Computed values

[DFT-PBEsol] Mo3SeS5, sheet (remark: doubtful: it includes the strain energy of another functional's geometry): mixing energy relative to isostructural MoS2 and MoSe2 sheets = -0.308 meV/atom
[hybrid DFT (HSE06)] Mo2Se3S, sheet (remark: doubtful: it includes the strain energy of another functional's geometry): mixing energy relative to isostructural MoS2 and MoSe2 sheets = 2.044 meV/atom